First-principles data

Formula; Space group; System; Theory; Result; measured
W3Gd2O12; #230; -; r²SCAN; formation energy from the elements -2.77 eV/atom; W3Gd2O12 (C2/c): formation enthalpy -4607 kJ/mol (298 K)
Ta2Au3Cu3Te8; #160; temperature: 600, bands: hse06, carriers: holes, doping: 19; phonons at Γ and the response to a field (r²SCAN+rVV10); "static dielectric constant used in AMSET 9.9; effective PO phonon energy ħω_PO 12 meV"; -
InTlSe2; #166; temperature: 600, bands: hse06, carriers: electrons, doping: 19; AMSET without the carriers' screening of phonons (r²SCAN's bands fitted to HSE06's, with spin-orbit coupling); "Seebeck coefficient calculated with AMSET at 600 K and an electron concentration of 10¹⁹ cm⁻³ -288 uV/K; n-type PF_max at 600 K calculated with AMSET 13.2 μW/(cm K²); maximum n-type power factor along the best axis at 600 K (AMSET) 17.6 μW/(cm K²); AMSET n-type PF_best/PF_worst at 600 K and the optimal doping for the best axis 1.6; maximum n-type thermoelectric figure of merit at 600 K for an assumed κL 0.51"; -
GaLu2Si; #38; -; r²SCAN; "density ρ 8.89 g/cm^3; formation energy with respect to competing phases -19 meV/atom; energy of cohesion 4.83 eV/atom; density of states at the Fermi level 0.51 per eV per atom"; -
Ni2NaKO4; #12; -; r²SCAN+U; bulk modulus B0 116 GPa; -
In4Ge4Si4AsP3; Cm; -; a fit to the RPA's screening (on r²SCAN's bands); inverse screening length 1.20 Å⁻¹; -
Zn2Ge5N8(010) slab; #36; -; r²SCAN; IP 5.54 eV; -
ScAgSe2; #164; carriers: holes; PBEsol, with HSE06's band energies; "hole mobility along the highest-mobility axis (full matrix elements) 150 cm²/Vs; hole mobility perpendicular to the c axis in a tetragonal, trigonal or hexagonal crystal 150 cm²/Vs; μh along c (tetragonal, trigonal or hexagonal) 88 cm²/Vs; p-type weighted mobility μp(md*/m0)^(3/2) 25 cm²/Vs; hole momentum relaxation time 25 fs; absolute value of the Seebeck coefficient S at p = 10¹⁸ cm⁻³ (p-type, same model) 330 uV/K"; -
CaSnTe2; P4/mmm; -; r²SCAN+rVV10; V/N 32.0 A^3/atom; -
Cs3K3GaSb3; P63/mmc; -; HSE06+D3; formation energy from the elements -0.51 eV/atom; -
BaBi3O4SeI; C2/m; -; r²SCAN; formation energy from the elements -1.45 eV/atom; -
V3CaO8; #11; -; r²SCAN+U; formation energy from the elements -2.61 eV/atom; -
PtMgO3; #14; -; r²SCAN; largest principal value of the r2SCAN BTE lattice thermal conductivity tensor at 300 K 19.89 W m-1 K-1; -
Ag6PdLi; #225; -; r²SCAN; "modulus of rigidity (G) 32 GPa; elastic modulus (E) 86 GPa"; -
La2CaBaO2F6; #99; -; r²SCAN, at 300 K with vibrations; mean atomic volume at T = 300 K (r²SCAN, lattice vibrations included) 16.61 A^3/atom; -
Be3La2B6O15; #9; -; r²SCAN+rVV10; V/N 8.4 A^3/atom; -
AlSc6B8O3(01-16) slab; #164; -; r²SCAN; γ_surf 1.79 J m⁻²; -
Nb5Sc4C4N5; #164; -; GGA-PBEsol; "modulus of rigidity (G) 188 GPa; elastic modulus (E) 457 GPa"; -
V4S7; #147; -; r²SCAN; formation energy from the elements -1.11 eV/atom; -
GaZnTa4C; #216; -; r²SCAN; bulk modulus B0 227 GPa; -
tetragonal As2O5; -; -; HSE; "computed Eg^dir 3.72 eV; density ρ 4.45 g/cm^3; formation energy with respect to competing phases -130 meV/atom"; As2O5 (phase not stated): density 4.32 g/cm³ (amorphous powder)
Nb3O7F(001) slab; #59; -; r²SCAN; γ_surf 0.76 J m⁻²; -
AlBe4Co; #216; -; r²SCAN; V/N 8.7 A^3/atom; -
NbV2O6; Pc; -; r²SCAN+U; "modulus of rigidity (G) 96 GPa; elastic modulus (E) 248 GPa"; -
Mo2SiP; P-6m2; -; r²SCAN; "density ρ 7.14 g/cm^3; formation energy with respect to competing phases 65 meV/atom; energy of cohesion 5.33 eV/atom; density of states at the Fermi level 0.47 per eV per atom"; -
ZrTiTe4; P2/m; -; r²SCAN+rVV10; "modulus of rigidity (G) 20 GPa; elastic modulus (E) 49 GPa"; -
MgMnGe; Pnma; -; r²SCAN; formation energy from the elements -0.21 eV/atom; -
AlZnNOF6(101) slab; #62; -; r²SCAN; IP 7.62 eV; -
GaHgCuAgS4; #82; -; r²SCAN; formation energy from the elements -0.40 eV/atom; -
CuGe3Si; #164; -; SCAN; "density ρ 5.26 g/cm^3; density of states at the Fermi level 0.09 per eV per atom"; -
Al3Ga5Zn4O16(10-14) slab; #166; -; r²SCAN; IP 6.51 eV; -
NOF; Pnma; (211) surface; r²SCAN+rVV10; γ_surf 0.14 J m⁻²; -